According to HISS, a Ge dangling bond (backed by three O) with P in place of the Ge near the interface of GeO2 on Ge(001) (3.6 Å into the amorphous GeO2 from interface 2) (remark: one site in one model; a nearby site is lower; a lower state of another sort isn't counted; not checked against measurements) has a passivation reaction energy (negative if exothermic) exchanging atoms with black P and Ge (Fermi level at mid-gap of Ge) of -1.74 eV.